## RuO<sub>4</sub>/wz-ZnO(10-10) (clean), 0.75 intact molecules per nm²
r2SCAN+rVV10 results
remark: the gap nearly closes, so it's sensitive to the cell and method
d<sub>min</sub>(O_ads-Zn_surf): 2.04 Å
largest Ru-O bond length change upon adsorption: 0.047 Å